DFT-PBE gives Ag1 Cu4 In1 (P-6m2) (remark: doubtful: it includes the strain energy of another functional's geometry) an E_f of 0.14 eV atom⁻¹.
PET-MAD-S 1.6 (machine-learned potential) predicts that As1 Ga3 P1 Sb1 (Imm2) has an E_f of -0.35 eV atom⁻¹.
PET-MAD-S 1.6 (machine-learned potential) predicts that Ge2 H6 Zn1 (I4/mmm) has an E_f of 0.63 eV atom⁻¹.
DFT-PBE predicts that Ir2 Li1 Na1 O4 (P2/m) has an E_f of -0.98 eV atom⁻¹.